DFT results

Task: estimate the DFT-PBEsol result for tetragonal Ba₄ZnAu (P4/mmm, #123).
Answer: mean density of states in a window of roughly ±0.4 eV centred on EF 1.296 states/eV per atom and highest Gamma-point phonon wavenumber of the calculated cell 100.5 cm⁻¹

Task: estimate the AM05 result for tetragonal Y₄SbS₃ (I4/mmm, #139) (remark: doubtful: the average over energy may be far from the value at the Fermi level itself, and can even change the other way).
Answer: mean density of states in a window of roughly ±0.2 eV centred on EF 0.430 states/eV per atom

Q: What does DFT-PBEsol give for rhombohedral InAl₄N₂Sb₃ (R3m, #160)?
A: The E_f is 0.01 eV per atom.

Q: What does PET-OMat-S (machine-learned potential) give for orthorhombic Nb₂MoIn₉ (Fmmm, #69)?
A: The mean atomic volume is 21.2 Å^3/atom.

Q: What does DFT-r2SCAN give for Cs2Te5 (C2/m)?
A: The E_f is -0.69 eV per atom.

Q: What does optB88-vdW give for rhombohedral BiZnAsO (R3̄m, #166) (remark: doubtful: the gap is so narrow that the bands may be crossed or inverted)?
A: The calculated minimum direct energy gap is 0.786 eV.

Task: estimate the BEEF-vdW result for tetragonal Sc₂Te (I4/mmm, #139) (-1.5% biaxial strain in the (001) plane).
Answer: mean atomic volume 22.5 Å^3/atom

Q: What does DFT-r2SCAN give for trigonal CaMg₂Sb₂ (P3̄m1, #164) (+0.5% uniaxial strain along [11-20])?
A: The ⟨ε⊥⟩ is -0.125 %.